Calculated properties

At the r²SCAN level, O at the Σ3 (110) twist grain boundary in bcc Mo (interstitial, 4.75 solute atoms per nm²) shows a shortest O–Mo interatomic distance of 2.06 Å, a net Bader charge of the O solute atom of -1.28 e and a normal expansion relative to the clean grain boundary of 0.25 Å. At the DFT-LDA level, planar-constrained hexagonal h-AlN with 25% of the cations replaced by Mg and 25% by Ti (stress-free, one quasi-random Al24Mg12Ti12N48 cell) (remark: not checked against measurements) shows an a-axis lattice constant of 3.386 Å and a lattice constant c of 4.159 Å.